Computed values

At the WC level, the (10-10) surface of Sc4AgIn2Ga (R-3m) (4.2 Å thick layer) (remark: doubtful: it includes the strain energy of another functional's geometry) shows a surface formation energy of 1.4 J m⁻².

According to r²SCAN+SOC, SrYAu2Zn2 (P-3m1) has an enthalpy of formation of -0.7 eV per atom.

According to HSE, a (100) thin film of Ta6Nb (~10 Å thick ({210} of the parent cubic lattice), outermost Ta replaced by Zr) has an average DOS within approximately ±0.2 eV of the Fermi level of 1.047 states/eV per atom.

According to GGA-PBEsol, a (100) thin film of ScTe4 (~13 Å thick, outermost Te replaced by Se) has a calculated band gap of 0.0 eV.